DFT results

LDA gives tetragonal InCsSe in #129 an onset of strong absorption (10 per μm) of 1.802 eV, a reflectance at 589 nm of 35.07 %, a refractive index at 589 nm of 3.759, an extinction coefficient at 589 nm of 0.713, a refractive index at 193 nm of 1.163 and an extinction coefficient at 193 nm of 1.280.

HSE06 predicts that orthorhombic Mn₂NbZr₂ in #71 has an elastic Debye temperature of 323.4 K.

HLE17 gives cubic Li₄HF₃ in #221 (ε_[111] = -0.75%, uniaxial) (remark: doubtful: the differences between the cells may be largely numerical noise or rounding) a mean electron effective mass of 1.10 electron masses.

PBEsol predicts that orthorhombic RhLaCd₂ in #63 has a formation energy of -0.50 eV per atom.

TASK gives rhombohedral Sb₃Se₄ in #166 (ε_[11-20] = -2.4%, uniaxial) a density of states within about 0.2 eV of the Fermi level of 0.261 states/eV per atom.

HSE06 gives tetragonal PtTi₂SiGe in #87 a formation energy of -0.86 eV per atom.

PBEsol gives monoclinic ordered GaTa₀.₂₅Nb₀.₇₅O₄ in #5 (ε_[001] = -3.6%, uniaxial) a mean electron effective mass of 1.15 electron masses.

r2SCAN gives trigonal Zn₃PbSSe₃ in #156 (lattice parameters set to PbCd₃SSe₃ values) (remark: doubtful) a mean electron effective mass of 0.23 electron masses.

HSE06 predicts that orthorhombic KCO₂H in #63 (under biaxial strain of -2% in the (100) plane) has a lattice constant a of 5.985 Å, a lattice constant b of 6.728 Å, a lattice constant c of 6.907 Å, a density of 2.009 g/cm³, a mean distance to the nearest neighbour of 1.511 Å and a shortest distance from K to its first shell of neighbours of 2.828 Å.

HSE06 predicts that orthorhombic Ga₃Nb₂Ti in #65 has a lowest optical phonon at the zone centre (negative if imaginary) of 154.6 cm⁻¹.

MACE-MPA-0 (machine-learned potential) predicts that trigonal ordered CdS₀.₅Se₀.₂₅Te₀.₂₅ in #156 (ε_[0001] = -2%, uniaxial) has a volume of 29.6 Å³ per atom.

r2SCAN gives rhombohedral VSiO₂ in #166 a volume of 9.6 Å³ per atom.

rev-vdW-DF2 predicts that HgP2 in R3m (remark: without LO-TO splitting) has a highest zone-center phonon frequency of 519 cm⁻¹.

PBEsol gives ScTiMn4 in F-43m (spins tetrahedral) a density of states within about 0.2 eV of the Fermi level of 1.507 states/eV per atom, a largest spin moment on one atom of 0.022 μB and an energy relative to the parallel start of 4.408 meV per Mn atom.

r2SCAN gives A15 Nb3Si in Pm-3n a reflectance at 589 nm of 57.50 %, a refractive index at 589 nm of 3.758, an extinction coefficient at 589 nm of 3.568, a refractive index at 193 nm of 1.895 and an extinction coefficient at 193 nm of 2.415.

r2SCAN predicts that monoclinic Ti₅ScN₆ in #12 (8 GPa) has a lattice constant a of 5.195 Å, a lattice constant b of 8.993 Å, a lattice constant c of 5.194 Å, a density of 5.346 g/cm³, a mean distance to the nearest neighbour of 2.098 Å and a shortest distance from N to its first shell of neighbours of 2.088 Å.